{"compound": "filled skutterudite LaOs4P12", "space_group": "Im-3", "method": "r²SCAN", "volume-normalised absorption cross-section of a small spherical particle in water over 400–700 nm [μm²/μm³]": 5.0, "volume-normalised absorption cross-section of a small spherical particle in water over 700–1350 nm [μm²/μm³]": 1.7}
{"compound": "Y3Rh7As4", "space_group": "C2/m, monoclinic", "method": "r²SCAN", "Im ε_inter at ħω = 3 eV": 13, "Im ε_inter at ħω = 5 eV": 7.8}